r2SCAN gives BeCuPdS3 in P4_2mc, no. 105 a calculated density of 4.54 g cm⁻³, a decomposition energy ΔEd (compound minus competing phases) of 43 meV per atom, a cohesive energy Ec of 4.06 eV/atom and a density of states at the Fermi energy of 0.35 per eV per atom.

PBE predicts that PdSbZr in Pnma, no. 62 has a calculated density of 8.85 g cm⁻³, a decomposition energy ΔEd (compound minus competing phases) of -12 meV per atom, a cohesive energy Ec of 4.94 eV/atom and a density of states at the Fermi energy of 0.47 per eV per atom.

r2SCAN gives OsSiU2 in I4/mmm, no. 139 (without spin polarization) a calculated density of 16.83 g cm⁻³, a cohesive energy Ec of 6.17 eV/atom and a density of states at the Fermi energy of 1.383 per eV per atom.

r2SCAN gives GePtY in P-6m2, no. 187 a calculated density of 9.99 g cm⁻³, a decomposition energy ΔEd (compound minus competing phases) of 46 meV per atom, a cohesive energy Ec of 5.75 eV/atom and a density of states at the Fermi energy of 0.47 per eV per atom.

r2SCAN gives BCoMo in Pnma, no. 62 a calculated density of 9.11 g cm⁻³, a decomposition energy ΔEd (compound minus competing phases) of 5 meV per atom, a cohesive energy Ec of 5.90 eV/atom and a density of states at the Fermi energy of 0.26 per eV per atom.

In the lab, LiLuF4 (I41/a) shows a density of 6.15 g/cm³. r2SCAN gives LiLuF4 in I41/a a calculated density of 6.20 g cm⁻³ and a cohesive energy Ec of 5.55 eV/atom.

r2SCAN predicts that CuNaSe2 in Pnnm, no. 58 has a calculated density of 4.49 g cm⁻³, a decomposition energy ΔEd (compound minus competing phases) of 7 meV per atom and a cohesive energy Ec of 3.11 eV/atom.

r2SCAN gives As2CsFe2 in I4/mmm, no. 139 a calculated density of 5.39 g cm⁻³, a decomposition energy ΔEd (compound minus competing phases) of -80 meV per atom and a cohesive energy Ec of 3.56 eV/atom.